gaseous Co(acac)(OOH) (acac: acetylacetonate) was studied in ωB97M-V//ωB97X-D3(BJ), where its doublet–quartet gap, E_doublet − E_quartet equals 31.7 kJ mol⁻¹.